First-principles data

At the Boltzmann equation in the hybrid HSE06 level, MgHgS2 in P-4m2 shows a share of the lattice thermal conductivity that is tunnelling between modes at 300 K by the Boltzmann equation in HSE06 of 2.72 %, a ratio of the best direction's lattice thermal conductivity to the worst's at 300 K by the Boltzmann equation in HSE06 of 1.83, a lattice thermal conductivity in its worst direction at 300 K by the Boltzmann equation in HSE06 of 2.26 W/(m K), a mean width of the phonons, as a share of their frequency, at 300 K by the Boltzmann equation in HSE06 of 3.15 %, a mean lattice thermal conductivity at 300 K by the Boltzmann equation in HSE06 of 3.52 W/(m K) and a mean lattice thermal conductivity in HSE06 at 300 K in grains of 50 nm of 2.2 W/(m K).
At the DFT (r2SCAN) level, MgO₈Sb₂Ti in #71 shows a calculated band gap of 2.45 eV.